* spinel MnO$_{4}$Rh$_{2}$(331) surface: r2SCAN+U surface energy σ 1.80 J/m²